Calculated properties

When a neutral Hg vacancy in MgHgSeTe [Pmm2] (32-atom cell, from the pure elements) is calculated with r²SCAN+D3(BJ) (remark: doubtful: it includes the strain energy of another functional's geometry), the defect formation energy is 2.4 eV.

When the Ir_Ca× defect (14-fold site) in Ca₅Ir₂Bi [Fmmm] (32-atom cell, from the pure elements) is calculated with LDA (remark: doubtful: it includes the strain energy of another functional's geometry), the defect formation energy is 2.0 eV.

When the Bi_Pd× defect (site 1 of 4) in HfPd₉Bi₂ [P4/mmm] (24-atom cell, from the pure elements) is calculated with HSE06 (remark: doubtful: it includes the strain energy of another functional's geometry), the defect formation energy is 3.1 eV.

We ran PET-OMat-S (machine-learned potential) on a neutral Ta-on-Nb antisite in TiTa5Nb2 [I4/mmm] (32-atom cell, from the pure elements) and found that its defect formation energy is 0.0 eV.

When a neutral Sn-on-Sb antisite in Cd2Sn2As3Sb [C2] (32-atom cell, from the pure elements) is calculated with AM05 (remark: doubtful: it includes the strain energy of another functional's geometry), the defect formation energy is 0.6 eV.

We ran r2SCAN on a neutral N vacancy (next to 6 Ta) in Ta2WCN2 [P3m1] (24-atom cell, from the pure elements) and found that its defect formation energy is 5.0 eV.

We ran HSE06 on a neutral N vacancy in Co3PdN [Pm-3m] (40-atom cell, from the pure elements) (remark: doubtful: it includes the strain energy of another functional's geometry) and found that its defect formation energy is 0.8 eV.

When the Vac_P× defect (site 4 of 8) in ordered Ta₀.₃₇₅Nb₀.₆₂₅P [Cm] (32-atom cell, from the pure elements) is calculated with r²SCAN+SOC (remark: doubtful: it includes the strain energy of another functional's geometry), the defect formation energy is 4.4 eV.

When the Vac_Ga× defect (next to 1 In and 3 Te) in a sheet of In₃Ga₃STe₅ (60-atom cell, from the pure elements) is calculated with PET-OMat-S (machine-learned potential), the defect formation energy is 1.7 eV.

When the Y_Al× defect in YSc₂AlC [P4/mmm] (30-atom cell, from the pure elements) is calculated with HSE06 (remark: doubtful: it includes the strain energy of another functional's geometry), the defect formation energy is 4.0 eV.

When the Vac_O× defect in TlIO₄ [I4₁/a] (24-atom cell, from the pure elements) is calculated with SevenNet-l3i5 (machine-learned potential), the defect formation energy is -0.4 eV.

We ran PET-OMat-S (machine-learned potential) on a neutral Rb-on-Cs antisite in CsRb2Ag3As2 [R-3m] (32-atom cell, from the pure elements) and found that its defect formation energy is 0.1 eV.

When a neutral Te-on-Se antisite in Cd4MnSe4Te [I-4] (30-atom cell, from the pure elements) is calculated with r²SCAN+rVV10 (remark: doubtful: it includes the strain energy of another functional's geometry), the defect formation energy is 0.5 eV.

We ran MS-B86bl on a neutral Pt vacancy in LaRhPtAl2 [P4/nmm] (30-atom cell, from the pure elements) (remark: doubtful: it includes the strain energy of another functional's geometry) and found that its defect formation energy is 3.4 eV.

We ran PET-OMAD-S (machine-learned potential) on the Vac_Ti× defect in Ti₆PtAu [Pm3̄] (32-atom cell, from the pure elements) and found that its defect formation energy is 2.3 eV.

When a neutral Ge vacancy (site 1 of 3) in La2Ir3RhGe4 [P-4m2] (30-atom cell, from the pure elements) is calculated with HSE06 (remark: doubtful: it includes the strain energy of another functional's geometry), the defect formation energy is 2.5 eV.

We ran PET-OMat-S (machine-learned potential) on a neutral Pt-on-Co antisite (site 3 of 3) in Fe6Co3PtNi2 [Imm2] (36-atom cell, from the pure elements) (remark: doubtful: it relaxed to a cell whose proportions differ from the given one's by over 8%) and found that its defect formation energy is -0.3 eV.

We ran PET-OMat-S (machine-learned potential) on a neutral Ge vacancy (site 1 of 2) in RbKZnGe [Amm2] (32-atom cell, from the pure elements) and found that its defect formation energy is 1.6 eV.

When a neutral Hf vacancy (next to 4 C and 2 N) in Hf5C4N [C2/m] (30-atom cell, from the pure elements) is calculated with HSE06 (remark: doubtful: it includes the strain energy of another functional's geometry), the defect formation energy is 8.3 eV.

We ran MACE-MPA-0 (machine-learned potential) on the Rb_Cs× defect in ordered Cs₀.₅Rb₀.₅H [P4/mmm] (32-atom cell, from the pure elements) and found that its defect formation energy is 0.1 eV.

We ran HSE06 on the Vac_Al× defect (next to 6 Al, 2 Ni and 4 Ti) in Ti₄NiAl₇ [Immm] (36-atom cell, from the pure elements) (remark: doubtful: it includes the strain energy of another functional's geometry) and found that its defect formation energy is 2.9 eV.

We ran PBEsol on the Ni_Cu× defect (next to 12 Cu) in NiCu₃ [P4/mmm] (32-atom cell, Ni-rich) and found that its defect formation energy is 0.1 eV.

When the Vac_Au× defect in LaAuOS [Cmme] (32-atom cell, from the pure elements) is calculated with PBEsol, the defect formation energy is 0.7 eV.

When the Cᵢ× defect in BaMo₆Te₈ [R3̄] (30-atom cell, from the pure elements) is calculated with PBEsol, the defect formation energy is 2.8 eV.